Formula, Space group, Theory, Remark, net magnetic moment μ [μB per atom]
triclinic Mg2MoSe3, P1, r²SCAN+rVV10, -, 0.00
AlB2-type ScB2, P6/mmm, r2SCAN, -, 0.00
monoclinic TiTaF7, C2/m, r²SCAN+U+rVV10, the magnetic order is undecided, 0.11
Ba2LaAg2, R-3, r2SCAN, -, 0.05
triclinic FeCN4H7S, P-1, r²SCAN+rVV10, -, 0.00
monoclinic WB2O5, P21/c, r²SCAN+U, -, 0.00
CuSb2, Pa-3, r²SCAN+rVV10, -, 0.00
trigonal InTiN2, P-3m1, r2SCAN, -, 0.00
hexagonal Ni3ScF15, P63/mcm, r2SCAN, -, 0.00
monoclinic Co3NiIr5Pt, Pm, r2SCAN, -, 0.89
trigonal TiGe2N4, P-3m1, r²SCAN+rVV10, -, 0.00
orthorhombic Zr3O, Cmc21, PBEsol, -, 0.00
rhombohedral Pd3Te2, R32, r²SCAN+rVV10, -, 0.00
monoclinic MoSiO5, Cc, r²SCAN+rVV10, -, 0.00
monoclinic Mg3TiSe5, C2/c, r²SCAN+rVV10, -, 0.00
orthorhombic Ta4Ni7Ir7Se2, Immm, r²SCAN+rVV10, the magnetic order is undecided, 0.07
Mg3V2O5, Immm, r²SCAN+U, -, 0.00
Cu2O, Fd-3m, r²SCAN+rVV10, -, 0.00
orthorhombic Sr3AuPO2, Pmma, r2SCAN, -, 0.00
CsCe2Cl6, C2, r²SCAN+U, the magnetic order is undecided, 0.33
tetragonal Mn3TiN3, P4/nmm, r2SCAN, -, 0.00
triclinic SrInRhO4, P-1, r2SCAN, -, 0.00
orthorhombic BiAl3O6, Pcca, r²SCAN+rVV10, -, 0.00
rhombohedral GeMoSe5, R3m, r²SCAN+rVV10, -, 0.00